According to HSE06 on r2SCAN geometries, an O atom (bonded to 2 In, 1 Ga and 1 Zn; 3.61 Å from the defect) at interstitial H (charge -1; as a hydroxyl; nearest metals Ga at 2.2 Å, In at 2.5 Å, Zn at 2.6 Å, Ga at 2.7 Å and Ga at 2.8 Å) in non-crystalline InGaZnO4 formed by cooling at 3 kelvin per picosecond (remark: such values missed their lab check; a learned potential made the glass; it may ionize in a larger cell; metals trap two of the electrons, and in HSE06 such forms are almost never as stable as charge +1; includes a lasting rearrangement of the glass) has an oxygen-17 quadrupolar coupling C_Q of -4.02 MHz.